Calculations on ZrAg2 (P6/mmm) with G0W0@r2SCAN yield an excited-electron lifetime at 2 eV from one-shot GW of 5.9 fs, an inelastic mean free path (IMFP) of 2 eV electrons from G₀W₀ of 2.3 nm, an inelastic mean free path (IMFP) of 5 eV electrons from G₀W₀ of 0.7 nm, a G0W0 hole lifetime at 2 eV of 4.4 fs and a hot-hole inelastic mean free path λ_h at 2 eV from one-shot GW of 3.2 nm. Calculations on Li16Hf8WMo7O48 (R3, rhombohedral) (gap: HSE06, wavelength: 248, period: 100, width: 30, height: 150) with Meep, on r2SCAN+U with the gap of HSE06 yield a wire-grid extinction ratio (ER) at λ = 248 nm of 63.0 dB and a TM transmittance of the wire-grid polarizer at 248 nm of 41 %. Calculations on ordered ScSe0.5S0.5 (R3m, rhombohedral) with r²SCAN yield a wavenumber of the lowest optical phonon at the Γ point of 165 cm-1 and a maximum phonon frequency ω_max at the Gamma point (no NAC) of 345 cm-1. Calculations on ordered Sn0.5Ge0.5S2 (I-42m, tetragonal) with r2SCAN+rVV10 yield an elastic shear modulus of 15 GPa and an E of 38 GPa. With r²SCAN, we obtain for cubic strontium molybdate(IV) (Pm-3m, cubic) a site magnetic moment (max.) of 0.78 μ_B, a magnetization of 0.00 T, a magnitude of the spin polarisation of the Fermi-level density of states of 0.00 % and an E(lowest non-FM order) − E(FM) of -96 meV per magnetic atom. Calculations on CdSn2TeO8 (C2/c) with r²SCAN yield an elastic shear modulus of 70 GPa and an E of 185 GPa. With Meep, on r2SCAN+U with the gap of HSE06, we obtain for Nd2CuO4 (Cmce) a wire-grid extinction ratio (ER) at λ = 193 nm of 5.6 dB and a TM transmittance of the wire-grid polarizer at 193 nm of 67 %. With r2SCAN+rVV10, we obtain for CsTlSn2S3 (C2) an incompressibility of 18 GPa. Calculations on LiTaIrIn (F-43m) with r²SCAN yield an E_form of -0.50 eV per atom. Calculations on Ho2Te3 (holmium(III) telluride) (Fddd, orthorhombic) with HSE (remark: 4f levels left out) yield a theoretical direct band gap of 1.07 eV and a theoretical band-gap energy (incl. SOC) of 0.75 eV. With LDA, we obtain for MgPdF6 (Pn-3) a theoretical E_gap of 1.91 eV. With Boltzmann equation in PET-MAD, on a structure that the potential relaxed and DFT didn't, we obtain for ordered Mg0.5Hg0.5Se (I-42d, tetragonal) (temperature: 300) a coherence (tunnelling) conductivity normalised to total κ_L at 300 K (BTE, MLIP force constants) of 14.47 %, a relative contribution of four-phonon processes to the scattering of heat-carrying modes at 300 K, from the Boltzmann transport equation with a machine-learned potential of 28.0 %, a κ-weighted median phonon MFP (MLIP, BTE, 300 K) of 18.2 nm, a κ_L along a at 300 K (MLIP, BTE) of 0.74 W/m-K, a κ_ph,b (300 K, MLIP + BTE) of 0.74 W/m-K and a κ_L along c at 300 K (MLIP-BTE) of 0.74 W/m-K. With r²SCAN, we obtain for LiTb4Ga6Al6 (Im-3m, cubic) an elastic shear modulus of 51 GPa and an E of 124 GPa. Calculations on BeFeF4 (Cmcm, orthorhombic) with r2SCAN+rVV10 (remark: the magnetic order is undecided) yield a net magnetization of 0.67 Bohr magnetons per atom. Calculations on Mg2PbBi2 (P-3m1, trigonal) with r2SCAN+rVV10 yield an elastic shear modulus of 24 GPa and an E of 60 GPa. Calculations on ZnHf2S4 (P-3m1, trigonal) with r²SCAN yield a net magnetization of 0.00 Bohr magnetons per atom. With r2SCAN+U, we obtain for MgNi3CoO8 (P-1, triclinic) a theoretical direct band gap of 0.70 eV. With r2SCAN+rVV10, we obtain for NaYTiNbO6 (P21, monoclinic) a ħω_p (largest principal component) of 1.62 eV. With r²SCAN, we obtain for Ti5NbC6 (C2/m) an intrinsic coherence length ξ_0 from r²SCAN of 5130 nm, a clean-limit London penetration depth (r2SCAN) of 49 nm, a r2SCAN-calculated λ × mean-squared phonon energy of 1019 meV² and a logarithmic average phonon frequency ω_log of 45.3 meV. Calculations on BeTi2O5 (Cmcm, orthorhombic) with r²SCAN yield an elastic shear modulus of 52 GPa and an E of 139 GPa. Calculations on AuBSe2 (I-42d) with r2SCAN+rVV10 yield a net magnetization of 0.00 Bohr magnetons per atom. Calculations on Ta3Re2Au5 (P4/mmm, tetragonal) with r²SCAN yield an E_form of -0.17 eV per atom. Calculations on Ba4Bi3SnO12 (R-3, rhombohedral) with r2SCAN+rVV10 yield an intermediate principal plasma energy normalized to the largest of 0.99, a flat-surface absorptance averaged over the solar spectrum of 77 %, a visible light transmittance of a film 200 nm thick of 16 %, a localised surface plasmon Q factor (−ε_1/ε_2) for 555 nm light of 0.00, a spectral reflectance at 555 nm of 8 % and a ΔR between polarizations at 555 nm of 2 points. With HSE, we obtain for K4ZnSeS2 (P-1, triclinic) a theoretical E_gap of 2.85 eV. With DD-r2SCANH, we obtain for SiC (silicon carbide) (Pnnm, orthorhombic) a theoretical E_gap of 3.61 eV. In the lab, SiC (phase not stated) shows a band gap of 3.3 eV. With r2SCANh, we obtain for K2AgAuS2 (P21/c, monoclinic) (remark: without LO-TO splitting) a highest Γ-point phonon frequency of 340 cm-1. Calculations on Fe2Co7Al2B8(110) surface (I-4m2, tetragonal) with r²SCAN yield a vacuum work function of 5.05 eV. With r2SCAN+U+rVV10, we obtain for TaVO4 (I41md, tetragonal) a mass per unit volume of 7.43 g/cm^3 and a decomposition energy (negative if stable) of -47 meV/atom. Calculations on BaSr2Al2Ge2 (Immm, orthorhombic) with r²SCAN yield an incompressibility of 43 GPa. With GGA-PBEsol, we obtain for Li7MgCu4Ge4 (P-43m, cubic) a theoretical E_gap of 0.00 eV. Calculations on Cs4Cd2GeSiTe8 (P-42m, tetragonal) with r2SCAN+rVV10 yield a cell volume per atom of 37.6 Å3/atom. With the Bethe-Salpeter equation (on r2SCAN's bands), we obtain for GeTe2Se2S6O18F6 (P-1) a S_1 exciton binding energy (BSE) of 1.469 eV, a ΔE_ST of 1566.8 meV, an oscillator strength of the first bright exciton along its strongest polarization direction of 0.6 per nm³ and a first bright exciton's total oscillator strength of 0.21 per nm³.